Relaxed structures from a DFT study of H on O's site in a stack of amorphous Al2O3 between Ru(0001) electrodes

They can include metastable forms and reference structures, such as a clean host or a free molecule. Learned potentials proposed many of the starting structures, and made any amorphous part.

A periodic cell (Al56HO83Ru75), relaxed in r2SCAN:
215
Lattice="9.7515 0 0 0.3751 9.7442 0 0.039 -0.5959 27.3026" pbc="T T T"
Ru 3.366 0.371 0.026
Ru 6.003 1.007 0.047
Ru 8.611 1.662 0.015
Ru 1.473 2.323 0.035
Ru 4.047 2.923 0.012
Ru 9.385 4.226 0.001
Ru 2.182 4.965 0.013
Ru 4.783 5.488 0.023
Ru 0.373 6.806 0.012
Ru 5.585 8.187 0.004
Ru 8.217 3.171 2.043
Ru 6.36 5.131 2.03
Ru 7.119 7.722 2.037
Ru 9.725 8.372 2.032
Ru 2.595 9.027 2.047
Ru 7.477 0.567 2.068
Ru 0.345 1.215 2.057
Ru 2.97 1.881 2.112
Ru 5.592 2.545 2.069
Ru 1.072 3.819 2.12
Ru 3.707 4.455 2.093
Ru 8.984 5.772 2.068
Ru 1.846 6.438 2.063
Ru 4.458 7.06 2.065
Ru 5.221 9.687 2.091
Ru 3.338 0.363 4.215
Ru 5.98 1.025 4.219
Ru 8.601 1.665 4.207
Ru 1.475 2.304 4.241
Ru 4.103 2.965 4.219
Ru 6.725 3.618 4.199
Ru 9.337 4.263 4.22
Ru 2.224 4.911 4.223
Ru 4.858 5.564 4.204
Ru 7.468 6.215 4.213
Ru 0.329 6.868 4.207
Ru 2.976 7.529 4.192
Ru 5.602 8.16 4.195
Ru 8.233 8.811 4.2
Ru 1.098 9.454 4.219
Ru 4.836 -0.069 6.316
Ru 5.619 2.53 6.348
Ru 6.346 5.12 6.335
Ru 1.828 6.443 6.329
Ru 7.467 0.594 6.354
Ru 0.333 1.23 6.382
Ru 2.968 1.877 6.394
Ru 8.228 3.18 6.381
Ru 1.075 3.829 6.381
Ru 3.719 4.486 6.354
Ru 8.974 5.774 6.354
Ru 4.47 7.07 6.36
Ru 7.085 7.715 6.381
Ru 9.721 8.371 6.367
Ru 2.585 9.034 6.375
Ru 3.342 0.349 8.439
Ru 5.913 0.976 8.402
Ru 8.604 1.611 8.449
Ru 4.096 2.995 8.397
Ru 6.692 3.617 8.41
Ru 2.242 4.939 8.417
Ru 4.844 5.592 8.403
Ru 7.48 6.226 8.424
Ru 0.339 6.858 8.439
Ru 2.929 7.471 8.401
Ru 5.565 8.178 8.432
Ru 8.242 8.789 8.401
Ru 1.126 9.444 8.412
Ru 1.484 2.304 8.45
Ru 9.368 4.296 8.453
O 4.781 -0.035 9.957
O 6.291 3.435 10.306
O 8.666 1.142 10.519
Al 2.74 4.022 10.674
Al 7.832 7.224 10.798
O 1.593 2.547 11.085
Al 9.557 2.512 11.118
O 8.922 4.198 11.157
Al 7.103 4.439 11.429
O 7.281 8.806 11.371
Al 5.265 -0.025 11.672
O 6.606 6.142 11.667
O 1.899 5.087 11.942
Al 7.885 0.486 11.979
O 4.038 3.685 11.954
O 9.106 6.794 12.147
Al 9.931 5.239 12.201
O 6.339 1.238 12.394
O 3.957 1.13 12.512
Al 2.353 1.852 12.506
O 9.158 2.005 12.821
O 4.934 8.503 12.789
Al 5.316 2.658 12.86
O 6.875 3.669 13.01
Al 5.715 6.907 13.012
O 1.634 0.41 13.226
Al 3.119 4.655 13.235
O 9.031 9.261 13.284
O 4.312 5.996 13.478
Al 3.302 -0.248 13.708
Al 8.767 7.598 13.726
O 2.394 3.001 13.816
O 9.532 4.526 13.804
Al 9.736 0.682 14.048
Al 8.258 3.2 14.141
O 7.064 7.259 14.231
O 4.86 3.221 14.615
O 2.383 5.307 14.749
O 9.998 7.03 14.907
O 3.279 8.222 14.951
O 8.504 1.636 15.121
Al 0.684 5.274 15.135
O 3.676 0.789 15.212
Al 3.658 6.467 15.202
Al 3.271 2.534 15.296
O 0.539 -0.136 15.56
O 7.54 4.096 15.606
Al 5.782 4.241 15.804
O 5.303 5.988 15.802
Al 6.658 7.368 16.02
Al 1.198 7.935 16.146
O 1.811 2.31 16.405
Al 3.815 9.259 16.396
Al 7.661 0.766 16.524
O 7.894 8.705 16.482
H 3.614 3.677 16.618
O 0.236 4.823 16.697
O 2.588 6.837 16.767
O 5.278 8.389 16.845
Al 0.806 0.988 16.895
O 6.192 1.531 16.953
Al 8.334 4.684 17.131
O 7.566 6.353 17.318
O 2.074 -0.173 17.586
O 5.875 4.053 17.586
O 0.414 8.019 17.741
O 9.02 1.165 17.758
Al 2.495 3.076 17.858
Al 8.468 7.712 18.158
Al 5.694 2.395 18.384
Al 2.961 6.263 18.374
Al 5.536 8.029 18.544
O 3.839 2.004 18.55
O 4.72 6.441 18.641
O 8.445 3.981 18.795
O 2.566 4.628 18.842
O 1.065 2.618 18.984
Al 5.677 5.039 19.024
Al 1.479 8.779 18.995
O 7.137 8.531 19.092
Al 8.854 2.176 19.303
O 6.967 1.602 19.546
O 2.5 7.451 19.563
O 4.767 9.143 19.605
O 8.977 6.801 19.776
O 5.291 3.568 19.91
Al 3.501 1.367 20.179
Al 1.636 3.813 20.16
Al 8.509 5.155 20.248
O 10.001 9.114 20.192
Al 6.236 0.125 20.304
O 6.678 5.733 20.285
O 2.169 0.196 20.41
Al 3.52 8.332 20.743
O 9.413 1.756 21.088
O 2.785 2.838 21.091
Al 8.877 8.032 21.122
O 0.582 4.784 21.165
O 4.85 0.955 21.298
Al 6.239 3.615 21.343
O 7.964 3.821 21.26
Al 0.719 0.332 21.579
O 4.8 7.396 21.627
O 7.626 9.267 21.64
Al 6.219 6.377 21.947
O 7.96 6.721 22.297
O 2.544 8.189 22.283
Al 8.423 2.514 22.389
O 6.526 2.388 22.614
O 5.707 4.784 22.591
O 9.866 8.75 22.629
Al 2.704 2.7 22.839
Al 5.124 0.999 23.049
O 1.701 1.251 23.006
Al 0.594 4.756 22.957
Al 4.098 7.766 23.274
Al 7.953 -0.217 23.406
O 2.167 4.21 23.55
O 4.244 2.448 23.613
O 9.134 3.698 23.598
Al 1.431 7.75 23.64
O 3.864 -0.251 23.756
O 8.686 1.332 23.755
O 0.381 6.302 23.765
O 5.736 7.273 23.936
O 6.312 0.222 24.023
Al 5.653 3.546 23.962
Al 8.413 6.612 24.033
O 2.977 6.754 24.242
Al 2.333 0.374 24.438
O 8.213 8.22 24.708
Al 8.559 2.646 25.015
O 4.713 4.744 24.993
Al 2.921 5.131 24.968
O 1.549 8.924 24.963
O 7.478 5.585 25.057
Al 6.414 8.644 25.116
O 6.803 2.974 25.171
Al 5.813 6.117 25.3
O 2.856 1.3 25.832
Ru 8.284 8.246 27.248
Ru 1.155 8.836 27.212
Ru 6.75 2.994 27.267
Ru 7.581 5.614 27.273
Ru 3.026 6.92 27.298

A periodic cell (Al56HO83Ru75), relaxed in r2SCAN:
215
Lattice="9.7515 0 0 0.3751 9.7442 0 0.039 -0.5959 27.3026" pbc="T T T"
Ru 3.352 0.386 0.029
Ru 8.588 1.676 0.02
Ru 1.458 2.336 0.041
Ru 4.03 2.934 0.026
Ru 9.367 4.244 0.013
Ru 2.155 4.977 0.037
Ru 4.787 5.539 0.003
Ru 0.349 6.823 0.031
Ru 2.964 7.534 0.014
Ru 5.554 8.169 0.034
Ru 5.971 1.013 0.062
Ru 6.333 5.143 2.034
Ru 7.461 0.584 2.08
Ru 0.322 1.228 2.066
Ru 2.951 1.896 2.119
Ru 5.569 2.558 2.084
Ru 8.195 3.184 2.051
Ru 1.049 3.826 2.132
Ru 3.693 4.473 2.099
Ru 8.957 5.786 2.082
Ru 1.823 6.447 2.081
Ru 4.44 7.07 2.08
Ru 7.085 7.736 2.056
Ru 9.708 8.381 2.06
Ru 2.57 9.043 2.059
Ru 5.198 9.68 2.082
Ru 3.317 0.373 4.221
Ru 5.956 1.035 4.225
Ru 8.58 1.678 4.219
Ru 4.081 2.975 4.228
Ru 6.702 3.627 4.211
Ru 9.312 4.272 4.231
Ru 2.201 4.92 4.23
Ru 4.836 5.573 4.213
Ru 7.444 6.222 4.223
Ru 0.306 6.876 4.221
Ru 2.951 7.541 4.207
Ru 5.577 8.168 4.214
Ru 8.211 8.823 4.216
Ru 1.075 9.467 4.231
Ru 1.455 2.312 4.25
Ru 4.814 -0.06 6.325
Ru 6.321 5.128 6.349
Ru 1.805 6.45 6.338
Ru 7.442 0.603 6.363
Ru 0.31 1.239 6.393
Ru 2.948 1.883 6.399
Ru 5.595 2.538 6.356
Ru 8.202 3.19 6.394
Ru 1.053 3.836 6.388
Ru 3.697 4.495 6.363
Ru 8.952 5.783 6.364
Ru 4.446 7.076 6.369
Ru 7.063 7.724 6.391
Ru 9.698 8.379 6.377
Ru 2.564 9.045 6.388
Ru 5.891 0.985 8.411
Ru 4.071 3.001 8.405
Ru 6.668 3.618 8.428
Ru 2.217 4.951 8.424
Ru 4.818 5.6 8.415
Ru 7.455 6.224 8.432
Ru 2.907 7.48 8.411
Ru 5.541 8.182 8.442
Ru 8.221 8.796 8.409
Ru 1.101 9.452 8.423
Ru 3.325 0.357 8.45
Ru 8.588 1.619 8.459
Ru 1.461 2.313 8.456
Ru 9.349 4.299 8.462
Ru 0.314 6.866 8.452
O 4.774 -0.029 9.974
O 6.304 3.382 10.341
O 8.68 1.109 10.531
Al 2.756 4.018 10.658
Al 7.844 7.216 10.775
Al 9.567 2.498 11.091
O 1.603 2.551 11.097
O 8.929 4.183 11.165
Al 7.115 4.428 11.421
O 7.284 8.785 11.396
Al 5.282 -0.029 11.673
O 6.624 6.131 11.665
O 1.919 5.089 11.941
Al 7.894 0.466 11.98
O 4.048 3.677 11.963
O 9.123 6.785 12.136
Al 9.947 5.23 12.18
O 6.358 1.224 12.417
O 3.978 1.138 12.533
Al 2.373 1.862 12.504
O 9.172 2.001 12.823
Al 5.335 2.654 12.85
O 4.943 8.504 12.792
O 6.886 3.671 13.023
Al 5.737 6.912 12.99
O 1.659 0.417 13.234
Al 3.136 4.658 13.222
O 9.054 9.253 13.287
O 4.34 5.993 13.476
Al 3.325 -0.239 13.706
Al 8.783 7.586 13.704
O 2.401 3.006 13.822
O 9.55 4.518 13.795
Al 9.759 0.677 14.033
Al 8.285 3.186 14.119
O 7.082 7.257 14.222
O 4.874 3.219 14.636
O 2.412 5.311 14.744
O 10.009 7.01 14.897
O 3.307 8.223 14.946
O 8.538 1.629 15.133
Al 0.713 5.26 15.111
O 3.687 0.791 15.232
Al 3.689 6.47 15.18
Al 3.275 2.533 15.289
O 0.556 -0.161 15.552
O 7.571 4.081 15.614
Al 5.816 4.262 15.777
O 5.332 5.999 15.8
Al 6.689 7.372 16.004
Al 1.21 7.911 16.124
O 1.797 2.301 16.399
Al 3.833 9.243 16.395
Al 7.694 0.744 16.511
O 7.935 8.691 16.46
H 3.587 3.684 16.622
O 0.293 4.81 16.688
O 2.612 6.844 16.751
Al 0.822 0.957 16.874
O 5.298 8.385 16.867
O 6.208 1.461 16.965
Al 8.387 4.687 17.108
O 7.602 6.34 17.297
O 2.1 -0.17 17.598
O 5.842 4.026 17.569
O 0.453 8.003 17.734
O 9.045 1.167 17.775
Al 2.468 3.111 17.825
Al 8.512 7.684 18.148
Al 5.598 2.374 18.284
Al 2.973 6.271 18.352
O 3.793 1.989 18.533
Al 5.578 7.959 18.546
O 4.724 6.403 18.614
O 8.477 3.971 18.767
O 2.545 4.65 18.832
O 1.091 2.644 18.999
Al 5.666 5.004 19.034
O 7.183 8.536 19.032
Al 1.516 8.765 18.99
Al 9.028 2.236 19.269
O 6.827 1.631 19.608
O 2.545 7.451 19.562
O 4.875 9.031 19.719
O 9.001 6.785 19.77
O 5.193 3.591 19.918
Al 3.445 1.463 20.201
Al 1.629 3.88 20.163
O 6.693 5.788 20.203
O 10.036 9.127 20.169
Al 6.187 0.011 20.263
Al 8.459 5.134 20.254
O 2.231 0.192 20.447
Al 3.555 8.274 20.797
Al 6.3 2.791 20.946
O 9.413 1.783 21.065
O 2.744 2.893 21.103
Al 8.899 8.037 21.11
O 4.91 1.129 21.226
O 7.814 3.734 21.164
O 0.501 4.764 21.164
O 7.248 -0.463 21.596
Al 0.721 0.347 21.575
O 4.843 7.322 21.718
Al 6.269 6.252 21.875
O 7.971 6.737 22.266
O 2.554 8.116 22.279
Al 8.444 2.58 22.401
O 6.529 2.362 22.634
O 9.873 8.787 22.598
Al 2.669 2.728 22.856
Al 5.081 0.969 23.049
O 1.663 1.284 22.99
Al 0.59 4.79 22.964
O 5.902 5.038 23.072
Al 4.12 7.758 23.343
Al 7.95 -0.174 23.384
O 4.232 2.451 23.548
O 3.8 -0.203 23.634
O 9.108 3.753 23.58
O 2.15 4.237 23.553
Al 1.454 7.759 23.647
O 8.688 1.375 23.737
O 0.394 6.339 23.732
Al 5.663 3.485 23.912
O 6.293 0.218 24
Al 8.441 6.668 24.011
O 5.673 7.431 24.191
O 2.981 6.748 24.285
Al 2.308 0.408 24.43
O 8.257 8.273 24.667
O 1.549 8.944 24.942
Al 8.558 2.673 25.036
Al 2.886 5.13 25.026
Al 5.876 5.873 24.965
O 4.63 4.605 25.095
O 7.603 5.661 25.121
O 6.806 3.013 25.16
Al 6.51 8.692 25.2
O 2.843 1.335 25.806
Ru 1.128 8.847 27.228
Ru 6.731 3.004 27.276
Ru 7.54 5.652 27.285
Ru 8.268 8.26 27.288

A periodic cell (Al56HO83Ru75), relaxed in r2SCAN:
215
Lattice="9.7515 0 0 0.3751 9.7442 0 0.039 -0.5959 27.3026" pbc="T T T"
Ru 3.384 0.327 0.02
Ru 6.019 0.956 0.044
Ru 8.618 1.613 0.013
Ru 1.495 2.278 0.033
Ru 4.062 2.879 0.018
Ru 2.19 4.899 0.028
Ru 4.795 5.423 0.028
Ru 0.378 6.757 0.008
Ru 5.603 8.138 0.004
Ru 8.229 3.127 2.04
Ru 6.374 5.082 2.03
Ru 7.128 7.678 2.038
Ru 9.74 8.324 2.03
Ru 2.611 8.977 2.03
Ru 7.49 0.524 2.068
Ru 0.359 1.168 2.052
Ru 2.984 1.832 2.113
Ru 5.608 2.499 2.068
Ru 1.085 3.771 2.126
Ru 3.719 4.409 2.102
Ru 8.999 5.727 2.064
Ru 1.86 6.395 2.055
Ru 4.472 7.013 2.053
Ru 5.234 9.639 2.09
Ru 3.351 0.321 4.215
Ru 5.993 0.982 4.221
Ru 8.616 1.624 4.206
Ru 1.491 2.259 4.241
Ru 4.117 2.92 4.221
Ru 6.74 3.575 4.199
Ru 9.348 4.223 4.22
Ru 2.236 4.873 4.225
Ru 4.872 5.528 4.203
Ru 7.483 6.176 4.211
Ru 0.347 6.825 4.205
Ru 2.994 7.488 4.186
Ru 5.614 8.117 4.199
Ru 8.247 8.771 4.202
Ru 1.116 9.414 4.219
Ru 4.851 -0.106 6.325
Ru 6.366 5.085 6.338
Ru 8.988 5.74 6.35
Ru 1.846 6.408 6.327
Ru 7.483 0.559 6.36
Ru 0.349 1.194 6.386
Ru 2.982 1.839 6.405
Ru 5.634 2.488 6.351
Ru 8.247 3.141 6.38
Ru 1.09 3.791 6.38
Ru 3.737 4.447 6.351
Ru 4.485 7.035 6.368
Ru 7.099 7.681 6.386
Ru 9.736 8.336 6.361
Ru 2.605 8.998 6.379
Ru 5.924 0.935 8.416
Ru 4.12 2.96 8.401
Ru 6.702 3.59 8.399
Ru 2.255 4.904 8.408
Ru 4.87 5.554 8.404
Ru 7.497 6.203 8.433
Ru 0.361 6.827 8.432
Ru 2.945 7.442 8.404
Ru 8.263 8.756 8.401
Ru 1.137 9.41 8.414
Ru 3.365 0.313 8.455
Ru 8.619 1.58 8.461
Ru 1.495 2.276 8.454
Ru 9.384 4.266 8.454
Ru 5.58 8.155 8.45
O 4.789 -0.05 10.015
O 6.191 3.516 10.283
O 8.665 1.182 10.541
Al 2.686 4.087 10.685
Al 7.796 7.312 10.806
O 1.585 2.596 11.109
Al 9.551 2.57 11.114
O 8.907 4.267 11.116
Al 7.071 4.533 11.351
O 7.279 8.86 11.481
O 6.57 6.228 11.667
Al 5.245 0.018 11.761
O 3.967 3.724 11.947
Al 7.897 0.562 12.028
O 1.866 5.157 11.964
O 9.097 6.893 12.134
Al 9.895 5.327 12.162
O 6.343 1.307 12.406
Al 2.39 1.943 12.536
O 3.966 1.186 12.575
O 9.141 2.108 12.817
Al 5.306 2.725 12.8
O 6.855 3.755 12.917
Al 5.698 6.965 13.05
O 4.938 8.585 12.954
O 1.643 0.558 13.323
Al 3.085 4.715 13.257
O 9.076 9.385 13.366
O 4.289 6.035 13.5
Al 8.771 7.708 13.713
O 9.483 4.649 13.781
Al 3.243 -0.193 13.896
O 2.37 3.08 13.864
Al 9.783 0.844 14.12
Al 8.201 3.315 14.068
O 7.084 7.328 14.233
O 4.872 3.26 14.507
O 2.341 5.347 14.812
O 2.919 8.196 14.795
O 9.975 7.155 14.934
O 8.508 1.798 15.095
Al 0.622 5.429 15.078
Al 3.598 6.597 15.205
O 3.74 0.911 15.375
Al 3.274 2.695 15.352
O 7.43 4.232 15.486
O 0.613 0.115 15.728
Al 5.628 4.331 15.751
O 5.268 6.117 15.808
Al 6.664 7.465 15.993
Al 1.406 8.121 15.994
Al 7.872 0.827 16.462
O 1.804 2.563 16.51
H 3.938 3.772 16.522
O 7.948 8.807 16.466
O 9.854 4.791 16.641
Al 4.745 0.545 16.771
O 6.261 1.487 16.83
O 2.58 6.91 16.778
O 5.384 8.535 16.84
Al 8.046 4.73 17.1
Al 0.949 1.131 17.151
O 7.536 6.47 17.296
O 6.127 4.077 17.545
Al 1.261 3.841 17.573
O 9.012 1.366 17.749
O 0.445 8.101 17.653
Al 8.476 7.826 18.109
O 1.918 0.288 18.328
O 4.341 1.405 18.331
Al 5.831 2.421 18.401
Al 2.922 6.345 18.361
Al 5.464 7.965 18.529
O 4.683 6.355 18.566
O 2.321 4.741 18.679
O 8.391 4.144 18.759
O 0.784 2.877 18.989
Al 5.708 5.039 18.991
O 7.027 8.629 19.07
Al 1.352 8.713 19.051
Al 8.825 2.315 19.366
O 7.078 1.673 19.506
O 4.346 8.777 19.496
O 2.268 7.309 19.643
Al 3.41 0.729 19.737
O 8.923 6.883 19.748
O 5.265 3.54 19.791
Al 1.675 3.869 20.15
O 9.934 9.167 20.234
Al 6.45 0.2 20.316
Al 8.496 5.223 20.263
O 6.642 5.748 20.28
O 2.22 0.001 20.87
Al 3.34 8.06 20.873
O 4.898 0.747 21.045
O 2.747 2.821 20.978
O 9.403 1.782 21.11
O 7.935 3.79 21.167
O 0.557 4.832 21.154
Al 8.93 8.01 21.179
Al 6.197 3.563 21.27
Al 0.661 0.387 21.658
O 4.775 7.307 21.676
O 7.696 9.251 21.662
Al 6.201 6.326 21.972
O 7.974 6.66 22.291
Al 8.384 2.521 22.378
O 2.478 7.621 22.394
O 6.501 2.296 22.487
O 5.698 4.697 22.552
Al 2.679 2.666 22.704
O 9.905 8.733 22.681
Al 5.021 0.822 22.85
Al 0.606 4.751 22.946
O 1.603 1.31 23.081
Al 7.922 -0.226 23.425
Al 4.04 7.595 23.357
O 4.219 2.316 23.456
O 2.195 4.193 23.493
O 3.727 -0.359 23.603
O 9.105 3.704 23.557
O 8.628 1.332 23.754
Al 1.391 7.683 23.775
O 6.205 0.129 23.929
Al 5.608 3.406 23.898
O 0.36 6.242 23.862
Al 8.392 6.563 24.05
O 5.722 7.175 23.953
Al 2.315 0.385 24.425
O 3.001 6.734 24.604
O 8.185 8.19 24.688
Al 8.547 2.662 25.002
O 4.704 4.625 24.95
Al 2.915 4.994 25
O 1.535 8.941 24.998
O 6.78 2.914 25.118
O 7.479 5.529 25.073
Al 6.395 8.591 25.106
Al 5.799 6.005 25.308
O 2.914 1.243 25.831
Ru 6.757 2.945 27.249
Ru 3.041 6.875 27.246
Ru 1.165 8.801 27.219
Ru 9.431 3.575 27.297
Ru 7.592 5.567 27.276
Ru 8.291 8.198 27.254

A periodic cell (Al56HO83Ru75), relaxed in r2SCAN:
215
Lattice="9.7515 0 0 0.3751 9.7442 0 0.039 -0.5959 27.3026" pbc="T T T"
Ru 3.387 0.321 0.018
Ru 6.021 0.95 0.043
Ru 8.62 1.608 0.01
Ru 1.498 2.271 0.031
Ru 4.063 2.872 0.016
Ru 2.192 4.893 0.019
Ru 4.797 5.418 0.026
Ru 0.38 6.751 0.007
Ru 5.606 8.13 0.007
Ru 8.231 3.121 2.037
Ru 6.376 5.076 2.028
Ru 7.129 7.672 2.038
Ru 9.743 8.318 2.029
Ru 2.613 8.971 2.027
Ru 7.493 0.519 2.066
Ru 0.361 1.163 2.05
Ru 2.986 1.827 2.111
Ru 5.61 2.494 2.067
Ru 1.087 3.766 2.122
Ru 3.72 4.404 2.1
Ru 9.001 5.721 2.063
Ru 1.862 6.388 2.052
Ru 4.474 7.007 2.051
Ru 5.236 9.633 2.089
Ru 3.353 0.316 4.215
Ru 5.995 0.978 4.222
Ru 8.617 1.619 4.208
Ru 1.492 2.255 4.239
Ru 4.119 2.916 4.221
Ru 6.741 3.571 4.199
Ru 9.349 4.218 4.218
Ru 2.237 4.869 4.222
Ru 4.874 5.522 4.203
Ru 7.484 6.171 4.21
Ru 0.35 6.82 4.204
Ru 2.994 7.484 4.186
Ru 5.615 8.113 4.199
Ru 8.248 8.768 4.202
Ru 1.118 9.409 4.218
Ru 4.852 -0.108 6.325
Ru 6.366 5.08 6.34
Ru 8.989 5.736 6.347
Ru 1.847 6.404 6.327
Ru 7.484 0.555 6.362
Ru 0.349 1.19 6.388
Ru 2.983 1.834 6.401
Ru 5.636 2.486 6.354
Ru 8.246 3.137 6.383
Ru 1.09 3.788 6.378
Ru 3.737 4.444 6.351
Ru 4.486 7.033 6.368
Ru 7.1 7.678 6.388
Ru 9.737 8.333 6.36
Ru 2.605 8.994 6.379
Ru 5.925 0.933 8.419
Ru 4.113 2.958 8.399
Ru 6.706 3.588 8.408
Ru 2.256 4.901 8.408
Ru 4.868 5.55 8.406
Ru 7.494 6.203 8.43
Ru 0.36 6.823 8.434
Ru 2.947 7.439 8.404
Ru 8.264 8.751 8.404
Ru 1.137 9.406 8.414
Ru 3.367 0.312 8.456
Ru 8.622 1.58 8.469
Ru 1.494 2.275 8.451
Ru 9.39 4.259 8.451
Ru 5.582 8.155 8.451
O 4.785 -0.019 10.031
O 6.258 3.525 10.3
O 8.662 1.198 10.561
Al 2.733 4.065 10.681
Al 7.815 7.331 10.81
O 1.602 2.598 11.123
Al 9.563 2.579 11.124
O 8.903 4.27 11.154
Al 7.075 4.526 11.423
O 7.272 8.873 11.496
O 6.602 6.236 11.678
Al 5.245 0.054 11.774
O 1.894 5.167 11.92
Al 7.894 0.575 12.043
O 4.024 3.754 11.972
O 9.122 6.905 12.135
Al 9.924 5.338 12.155
O 6.346 1.33 12.449
O 3.972 1.229 12.623
Al 2.378 1.955 12.565
O 9.161 2.121 12.84
Al 5.289 2.729 12.907
O 6.842 3.772 13.014
Al 5.729 7.01 13.042
O 4.941 8.619 12.963
Al 3.112 4.771 13.225
O 1.65 0.577 13.367
O 9.086 9.389 13.359
O 4.344 6.059 13.496
Al 8.789 7.715 13.715
O 2.387 3.137 13.847
O 9.51 4.656 13.781
Al 3.252 -0.173 13.927
Al 8.253 3.305 14.088
Al 9.778 0.829 14.151
O 7.102 7.351 14.236
O 4.852 3.305 14.669
O 2.352 5.446 14.712
O 2.942 8.217 14.828
O 9.969 7.154 14.947
O 8.484 1.781 15.107
Al 0.668 5.446 15.056
Al 3.63 6.617 15.202
O 3.739 0.934 15.381
Al 3.183 2.7 15.37
O 7.551 4.247 15.564
O 0.55 0.052 15.736
Al 5.773 4.406 15.737
O 5.313 6.145 15.803
Al 6.687 7.486 16.004
Al 1.413 8.094 16.015
O 1.663 2.415 16.385
Al 7.837 0.814 16.471
O 7.948 8.796 16.482
H 3.35 3.931 16.567
O 0.292 4.807 16.658
Al 4.712 0.549 16.79
O 2.6 6.877 16.779
O 6.239 1.459 16.854
O 5.385 8.544 16.851
Al 8.288 4.804 17.087
Al 0.872 1.07 17.165
O 7.597 6.458 17.28
Al 1.557 3.795 17.465
O 5.858 4.027 17.493
O 0.459 8.073 17.671
O 8.96 1.306 17.776
Al 8.486 7.837 18.123
O 1.888 0.282 18.336
O 4.286 1.433 18.332
Al 5.789 2.424 18.401
Al 2.947 6.335 18.375
Al 5.456 7.996 18.547
O 4.706 6.386 18.574
O 8.309 4.132 18.719
O 2.417 4.72 18.743
O 0.787 2.915 18.876
Al 5.693 5.022 18.958
O 7.033 8.629 19.082
Al 1.361 8.699 19.072
Al 8.823 2.321 19.322
O 7.058 1.688 19.514
O 4.345 8.821 19.508
O 2.286 7.302 19.65
O 8.925 6.87 19.747
Al 3.388 0.784 19.785
O 5.263 3.542 19.81
Al 1.662 3.824 20.112
Al 8.479 5.214 20.238
O 9.92 9.151 20.235
Al 6.45 0.212 20.322
O 6.64 5.737 20.256
O 2.202 -0.02 20.878
O 2.719 2.711 20.917
Al 3.352 8.064 20.875
O 4.899 0.757 21.063
O 9.425 1.792 21.072
O 7.948 3.787 21.149
O 0.567 4.797 21.129
Al 8.92 7.999 21.181
Al 6.212 3.555 21.263
Al 0.648 0.379 21.652
O 4.791 7.315 21.678
O 7.695 9.254 21.667
Al 6.204 6.313 21.94
O 7.967 6.658 22.283
Al 8.402 2.517 22.356
O 2.491 7.607 22.396
O 6.523 2.299 22.49
O 5.712 4.695 22.544
Al 2.684 2.64 22.666
O 9.905 8.722 22.679
Al 5.024 0.811 22.861
Al 0.616 4.741 22.918
O 1.6 1.302 23.077
Al 7.925 -0.231 23.426
O 4.225 2.316 23.433
O 2.213 4.181 23.447
Al 4.047 7.588 23.361
O 9.117 3.697 23.542
O 3.729 -0.362 23.606
O 8.644 1.325 23.734
O 0.362 6.229 23.839
Al 1.395 7.671 23.768
O 6.212 0.131 23.943
Al 5.622 3.4 23.886
Al 8.394 6.552 24.038
O 5.72 7.179 23.972
Al 2.312 0.379 24.422
O 3.003 6.719 24.607
O 8.19 8.179 24.682
O 4.71 4.613 24.94
Al 8.555 2.656 24.986
Al 2.92 4.972 24.979
O 1.537 8.929 24.994
O 6.788 2.906 25.114
O 7.484 5.52 25.067
Al 6.402 8.58 25.108
Al 5.803 5.992 25.306
O 2.917 1.234 25.828
Ru 6.76 2.939 27.245
Ru 3.044 6.867 27.242
Ru 1.167 8.793 27.216
Ru 9.433 3.569 27.292
Ru 7.594 5.561 27.274
Ru 8.293 8.191 27.253
